Compound, Space group, Case, Theory, Remark, Result
methylated a-SiO2 (SiOCH model) with 2.8 Si-CH3 and 1.4 OH per nm², -, "reaction pyrrole → NC4H4* + H* (by N-H scission, opening one of the surface's Si-O bonds), A = 1.45 nm², P = 10 Pa", transition-state theory on HSE06-D3(BJ)//r2SCAN+rVV10, "r2SCAN+rVV10 missed its lab check on sticking probabilities; one patch of a glass that a learned potential made; the product can fall back, so it assumes a further step that takes 1 s; the slab may have a lower form; with estimated vibrations", "log10 of the net rate per site in s⁻¹, ignoring competing reactions (150 °C) -26.1; log10 of the net rate per site in s⁻¹, ignoring competing reactions (250 °C) -23.6; log10 of the net rate per site in s⁻¹, ignoring competing reactions (350 °C) -22.0; log10 of the net rate per site in s⁻¹, ignoring competing reactions (450 °C) -20.8"
"clean GaN(0001)-2×2 with Ga adatoms, strained by −3.0% in its plane", -, "neutral In atom on Ga's site, periodic surface cell, 0.99 nm²", RPBE//r2SCAN+rVV10, r2SCAN+rVV10 missed its lab check, segregation energy from the fifth atomic layer to an adatom's place (negative if favourable) -1.83 eV; segregation energy from the fifth atomic layer to the top atomic layer (a site that bears an adatom) (negative if favourable) -0.94 eV; segregation energy from the fifth atomic layer to the top atomic layer (a threefold site) (negative if favourable) -0.79 eV; segregation energy from the fifth atomic layer to the third atomic layer (negative if favourable) -0.07 eV
nitrogen incorporated in place of oxygen in the amorphous InGaZnO4 network, -, at an O position whose bonds measured 1.85 and 1.86 Å to Ga and 2.11 Å to Zn before the defect was introduced, r2SCAN, "a learned potential made the glass; not checked against measurements, and a related check on crystals missed; the RPA puts such levels lower in energy; one site in one model; includes a lasting rearrangement of the glass", transition level below conduction band (+1/-1) 0.58 eV
orthorhombic HfAl, No. 63, point defect V(Al), r2SCAN, not checked against measurements; a lower path may exist, migration volume (along b) 16.9 Å³; Vineyard attempt frequency (along b) 82 THz; magnitude of the saddle's imaginary frequency (along b) 5.3 THz
amorphous indium gallium oxide with an atomic In:Ga ratio of 3:1, -, "O atom (of a hydroxyl; neighbours In at 2.12 Å (which has 5 O), In at 2.28 Å (6 O), In at 2.30 Å (6 O); H at 0.987 Å; 0.99 Å from the defect) at interstitial H (charge +1; as a hydroxyl; nearest metals In at 2.4 Å, Ga at 2.7 Å, In at 2.7 Å, In at 2.8 Å and In at 2.9 Å), broadened by 1 eV, energy scale aligned to the experimental peak of ZnO", r2SCAN with a full core hole, such values missed their lab check; a learned potential made the glass, onset of the O K-edge absorption (where the cross-section reaches 0.25 Mb) 533.38 eV; centroid of the O K-edge absorption (over 528 to 548 eV) 539.33 eV; peak energy of the O K-edge absorption (the only peak) 536.9 eV
alpha-gallium nitride, -, "point defect Ir(i), total magnetization (μB): 1 for q = 0, 0 for q = -1", HISS, "such barriers missed their lab check, and real ones can be far lower", classical capture barrier from the configuration-coordinate curves (electron capture at charge 0) 0.03 eV; Marcus capture barrier (electron capture at charge 0) 0.04 eV; Marcus capture barrier (hole capture at charge -1) 2.29 eV
gas-phase reaction ZnHEt → ZnH + Et, -, -, ωB97M-V//PBE0-D3(BJ), this method missed its lab check, bond dissociation enthalpy at 298 K 281.9 kJ/mol; Gibbs energy of reaction at 298 K and 1 bar 234 kJ/mol; Gibbs energy of reaction at 500 K and 1 bar 201 kJ/mol; Gibbs energy of reaction at 700 K and 1 bar 169 kJ/mol
electron-impact dissociative attachment of AsF2Cl gas forming AsF2 and Cl⁻, -, -, r2SCAN-D4//ωB97X-D3(BJ), not checked against measurements, thermochemical threshold energy at 0 K -0.04 eV
rutile TiO2 with 1 Ti replaced by Mg and 1 oxygen vacancy in a supercell of 8 formula units, -, "monodomain (001) epilayer, +2% biaxial strain, most stable arrangement identified, sp. gr. Cm, ideal rutile crystal axes a ≤ b, constant-strain conditions at 0 K", r2SCAN+rVV10 with PBEsol's Born charges and ε∞, "this method missed its lab check; functionals disagree on whether it's polar; the cell is polar, so this may be a frozen ferroelectric's response; undoped rutile TiO2 comes out much too soft", lowest principal static permittivity 59.6; middle principal static permittivity 113; highest principal static permittivity 116
Cu_4/O-TiN(111) (full O layer on the next N sites), -, most stable horizontal arrangement, r2SCAN+rVV10, an idealized termination, shortest Cu-Cu distance within the cluster 2.34 Å; shortest distance to a surface O atom 1.88 Å; net Bader charge on the cluster 1.37 e; net Hirshfeld spin moment on the cluster 0.0 μB; adhesion energy against the free cluster frozen in this shape (positive if bound) 3.35 eV
pair of neutral Co and Sb atoms in vacuum, -, "lowest-energy state found, zero impact parameter, as a function of c.m. collision energy", scalar-relativistic MP2, "not checked against measurements; far from CCSD(T), as second order isn't enough", distance of closest approach (at 1 eV) 1.683 Å; distance of closest approach (at 3 eV) 1.642 Å; distance of closest approach (at 10 eV) 1.523 Å; distance of closest approach (at 30 eV) 1.339 Å
amorphous In-Ga-Zn oxide (In:Ga:Zn = 1:3:2), -, "O atom (bonded to 1 In and 2 Ga; 2.98 Å from the defect) at an O vacancy holding one H (charge -1; as H on metal; the missing O was bonded to 1 Ga and 3 Zn; nearest metals Ga at 1.6 Å, Zn at 1.6 Å, Ga at 2.0 Å, Ga at 3.2 Å and Ga at 3.3 Å)", LAK on r2SCAN geometries, "such values missed their lab check; a learned potential made the glass; it may ionize in a larger cell; metals trap two of the electrons, and in HSE06 such forms are almost never as stable as charge +1", quadrupole coupling C_Q of ¹⁷O 4.75 MHz
amorphous Al2O3 with 7.2 F atoms/nm², -, "surface F atom (bonded to Al, and to Ga of the adsorbate; 0.5 Å below the adsorbate-free surface's top heavy atom) beside reacted GaMe3 (split into C2H6Ga (on F) and CH3 (on Al)), at a coverage of 0.90/nm²", r2SCAN on r2SCAN+rVV10 geometries, "one small patch, and a learned potential made the glass; the surface is metastable, as it has a lower form; other products may be lower", "Bader charge of F (ground state) -0.83 e; Bader charge of F (with the core hole, counting its charge) -0.04 e"
"W (110), bare", -, "reaction Hf(NMe2)4 → Hf(NMe2)3* + NMe2* (Hf(NMe2)4 = tetrakis(dimethylamido)hafnium) at a full inhibitor layer of chlorotrimethylsilane (bound by SiMe3Cl → SiC3H9* + Cl*; 2.0 per nm²), A = 1.48 nm², P = 10 Pa", transition-state theory on r2SCAN+rVV10, "not checked against measurements; a product has no bond to the surface, and might desorb; from a constrained structure, not a true saddle; the inhibitors move aside, over an unknown barrier; the product can fall back, so it assumes a further step that takes 1 s; with estimated vibrations", "log10 of the net rate per site in s⁻¹, ignoring competing reactions (150 °C) -6.1; log10 of the net rate per site in s⁻¹, ignoring competing reactions (250 °C) -8.6; log10 of the net rate per site in s⁻¹, ignoring competing reactions (350 °C) -10.3"
AlH adsorbed on Mo(110), -, -, rev-vdW-DF2, "this method missed its lab check; some starts fell apart, so it may be short-lived", formation energy (against Al(s) and H2(g)) -0.86 eV
orthorhombic titanium disilicide, No. 70, point defect Zn(i), r2SCAN, -, Bader charge of Zn -0.87 e; magnetic moment of Zn 0.0 μB; relaxation volume 19.9 Å³; shortest Zn-Si distance 2.18 Å; shortest Zn-Ti distance 2.59 Å
•C≡Si3 defect near the SiO2/4H-SiC(11-20) interface, -, "0.9 Å into the 4H-SiC from interface 1, Fermi level at the VBM of 4H-SiC, against H2 molecules", r2SCAN, one site in one model; not checked against measurements, formation energy from the H-passivated site (charge 0) 2.08 eV; formation energy from the H-passivated site (charge -1) 3.57 eV
WOCl3(OH2)⁺ + Cl + 2e⁻ channel in electron ionization of gaseous WOCl4(OH2), -, -, r2SCAN-D4//ωB97X-D3(BJ), not checked against measurements, thermochemical threshold energy at 0 K 10.57 eV
In2O3 (amorphous), -, "In atom (bonded to 6 O; 3.79 Å from the defect) at an O vacancy holding two H (charge 0; as two H on metals; the missing O was bonded to 4 In; nearest metals In at 2.0 Å, In at 2.2 Å, In at 2.3 Å, In at 2.6 Å and In at 3.7 Å)", LAK on r2SCAN geometries, "such values missed their lab check, which had only other elements; a learned potential made the glass", quadrupole coupling C_Q of ¹¹⁵In 180 MHz
non-crystalline In–Ga–Zn oxide with [In]:[Ga]:[Zn] = 4:1:1, -, "Zn atom (bonded to 4 O; 2.44 Å from the defect) at an O vacancy (charge +2; the missing O was bonded to 1 In, 1 Ga and 2 Zn; nearest metals In at 2.3 Å, Zn at 2.4 Å, Zn at 2.5 Å, Ga at 3.1 Å and Zn at 3.2 Å)", HSE06 on r2SCAN geometries, such values missed their lab check; a learned potential made the glass; includes a lasting rearrangement of the glass, quadrupole coupling C_Q of ⁶⁷Zn -31.3 MHz
orthorhombic Sc2Pt3Si2, No. 55, "geometry optimized at the r²SCAN level, axis convention c < a < b", r2SCAN + SOC, -, "product ρλ of resistivity and mean free path (constant mean free path, along a) 125 ×10⁻¹⁶ Ω m²; product ρλ of resistivity and mean free path (constant mean free path, along b) 50.5 ×10⁻¹⁶ Ω m²; product ρλ of resistivity and mean free path (constant mean free path, along c) 35.2 ×10⁻¹⁶ Ω m²; product ρλ of resistivity and mean free path (constant mean free path, from the conductivity's mean over directions) 53.4 ×10⁻¹⁶ Ω m²"
decomposition of surface-bound NCCN to surface-bound CCN and nitrogen adatom on Ru(10-15), -, -, optB88-vdW//rev-vdW-DF2, the same calculation in rev-vdW-DF2 missed its lab check, activation barrier from the adsorbed reactant 0.97 eV
gas-phase dissociation AlMeI → AlMe + I, -, -, B2GP-PLYP-D3(BJ)//ωB97X-D3(BJ), not checked against measurements, bond dissociation energy at 0 K 2.22 eV
amorphous phase of GeS2, -, "reaction S-S + HF → S-F + H-S of one molecule with one S-S bond, at the bond with the lowest TS energy found", rev-vdW-DF2 on r2SCAN+rVV10 geometries, "barely checked against measurements; a learned potential made the glass; probably about 0.2 eV too low, to judge by coupled cluster on molecules", activation barrier (from the molecule's lowest state beside the bond) 1.98 eV
perovskite SrTiO3 with 3 Ba for Sr in 8 formula units, -, "one quasi-random cell, stress-free, space group Cm, pseudocubic axes a ≤ b ≤ c", PBEsol, not checked against measurements, lattice constant a 3.927 Å; lattice constant b 3.930 Å; lattice constant c 3.930 Å; volume per formula unit 60.66 Å³; mean bond angle at the anions that join octahedra 174.3 degrees; largest deviation of a cell angle from 90° 0.1 degrees
gaseous HfF4(PH3)⁺, -, "doublet, in loosely held pieces, cation of: tetrafluoro(phosphine)hafnium", ωB97X-D3(BJ), -, zero-point energy 0.927 eV
reaction Ti(N(CH3)2)2* → Ti(N(CH3)2)* + N(CH3)2* on Al-terminated Al3Ti(110), -, -, RPBE//rev-vdW-DF2, -, activation barrier from the adsorbed reactant 1.13 eV
gas-phase dissociation InF3(CO)⁺ (rearranged) → InF3⁺ + CO, -, -, ωB97M-V//ωB97X-D3(BJ), not checked against measurements, dissociation energy at 0 K 1.71 eV
amorphous In-Ga-Zn oxide (In:Ga:Zn = 1:3:6), -, "Zn atom (bonded to 4 O; 3.31 Å from the defect) at interstitial H (charge -1; as H on metal; nearest metals Zn at 1.7 Å, Zn at 1.7 Å, Zn at 2.9 Å, Ga at 3.0 Å and Zn at 3.3 Å)", r2SCAN, such values missed their lab check; a learned potential made the glass; usually not the lowest form at this charge; includes a lasting rearrangement of the glass, quadrupole coupling C_Q of ⁶⁷Zn 27.2 MHz; field-gradient asymmetry η 0.48
perovskite SrTiO3 with 4 Ca for Sr in 8 formula units, -, "one quasi-random cell, (001) film clamped to the lattice of LaNiO3, space group Pm", LDA, not checked against measurements; the perovskite cell's tilts and polarity may come from its cation order; for one orientation of the dopants, strain energy relative to the stress-free cell 35.2 meV per formula unit
gaseous IrCl(CO)⁺, -, "doublet, cation of: carbonylchloroiridium", ωB97X-D3(BJ), -, Hirshfeld charge on the Ir atom 0.62 e; Hirshfeld charge on the Cl atom 0.13 e; Hirshfeld charge on the carbonyl ligand 0.25 e; Hirshfeld spin population on the Ir atom 0.81; Hirshfeld spin population on the Cl atom 0.20; Hirshfeld spin population on the carbonyl ligand -0.01
zinc-blende GaAs, F-43m, "Si on As's site, charge -1, atom: Ga with 1 Si at 2.37 Å and 3 As at 2.47 Å, 2.4 Å from the defect", PBEsol ΔSCF on r2SCAN geometries, "such values missed their lab check, which had only other elements; one k-point can split like atoms by about 0.3 eV", core-level Ga 2p binding-energy shift (relative to the perfect crystal) -0.55 eV